Computed values

Li4ZnTeO6 [C2]
functional: r2SCAN
computed smallest direct gap: 3.69 eV
computed energy gap including spin-orbit interaction: 3.57 eV

SeO<sub>2</sub> [#19]
functional: r2SCAN+rVV10
elastic stiffness constant C<sub>11</sub>: 89.0 GPa
elastic stiffness constant C<sub>12</sub>: 0.1 GPa
elastic stiffness constant C<sub>13</sub>: 3.2 GPa
elastic stiffness constant C<sub>22</sub>: 33.5 GPa
elastic stiffness constant C<sub>23</sub>: 21.9 GPa
elastic stiffness constant C<sub>33</sub>: 70.1 GPa

ZrPdGe [#62]
functional: r2SCAN
formation enthalpy: -0.95 eV per atom

SmCoSi<sub>2</sub> [#63]
functional: r2SCAN
absorption cross section per particle volume (C<sub>abs</sub>/V) for a small sphere immersed in water, 400 to 700 nm: 16 μm²/μm³
absorption cross section per particle volume (C<sub>abs</sub>/V) for a small sphere immersed in water, 700 to 1350 nm: 8.2 μm²/μm³

Mg2FeRuAs2 [C2/m], 99Ru Mössbauer spectroscopy
functional: r2SCAN
ruthenium isomer shift referenced to metallic ruthenium: -0.63 mm/s
quadrupole coupling eQV_zz at the Ru site: -0.26 mm/s
principal component of the electric field gradient at the ruthenium site: -3.37 ×10²¹ V/m²
η of the EFG at Ru: 0.69

SrLaGa<sub>4</sub> [#191]
functional: r2SCAN
unscreened plasma frequency: 2.86 eV
v<sub>F</sub>,rms: 5.35 ×10⁵ m/s
ρ<sub>0λ</sub> product: 33.1 ×10⁻¹⁶ Ω m²
lowest free-carrier plasma energy: 1.44 eV
ω<sub>p</sub>,max: 3.36 eV
ρ<sub>0λ</sub> along the best axis: 24.4 ×10⁻¹⁶ Ω m²

HfZr<sub>2</sub>Se<sub>6</sub> [#164]
functional: r2SCAN+rVV10
Hf 5d orbital occupancy per atom: 2.6
Zr 4d orbital occupancy per atom: 2.7
Se 4p orbital occupancy per atom: 4.5
Se 4p-band center vs. VBM (occupied states): -2.56 eV

BaTaF7 [P2_1/c]
functional: r2SCAN
electron effective mass along the a axis: 15 mₑ

FeCo<sub>2</sub>Pt [#119]
functional: r2SCAN
unscreened free-electron (Drude) plasma energy: 6.26 eV
lowest unscreened intraband plasma energy over electric-field directions: 5.99 eV
quasi-static Q<sub>LSPR</sub> (−ε<sub>1</sub>/ε<sub>2</sub>) at 633 nm: 0.23
solar absorptivity of the opaque material: 33 %
light transmittance τ<sub>v</sub> of a 10 nm layer: 18 %
hyperbolic bandwidth: 0.00 eV

Ni6GaSi [P4/mmm]
functional: r2SCAN
elastic stiffness constant C<sub>11</sub>: 322 GPa
elastic stiffness constant C<sub>12</sub>: 170 GPa
elastic stiffness constant C<sub>13</sub>: 168 GPa
elastic stiffness constant C<sub>33</sub>: 323 GPa
elastic stiffness constant C<sub>44</sub>: 137 GPa
elastic stiffness constant C<sub>66</sub>: 138 GPa

Cs<sub>3</sub>Ac<sub>2</sub>NpS<sub>6</sub> [#12]
functional: r2SCAN+rVV10
energy separation to the next valence band of the same spin: 0.00 eV

NaTl<sub>2</sub>CrF<sub>6</sub> [#225]
functional: HSE06
computed smallest direct gap: 4.73 eV
computed energy gap including spin-orbit interaction: 4.63 eV